Within r2SCAN ΔSCF on r2SCAN+rVV10 geometries, a C atom (in C2H6N; bonded to 3 H and N; one of 2 alike) of the adsorbed product of the step Hf(NMe2)4 → Hf(NMe2)3* + NMe2* on bare Ir(111) (coverage 0.98 per nm²) (remark: its lab check passed, but had no case like this; the product may have lower forms) is found to have a core-level C 1s binding energy (from the Fermi level, calibrated to one measured line) of 285.09 eV.
A C atom (in a molecule with no bond to the surface; bonded to H, 2 C and Zr; one of 5 alike) of intact adsorbed ZrCp(NMe2)3 on a-SiO$_2$ (4.1 Si-CH$_3$/nm²) (surface coverage 0.69 nm⁻²) was studied in PBEsol ΔSCF on r2SCAN+rVV10 geometries (remark: its lab check passed, but had no case like this; one small patch, and a learned potential made the glass), where its core-level C 1s binding energy (from the vacuum level of the adsorbate-free surface, calibrated to one measured line) equals 289.03 eV.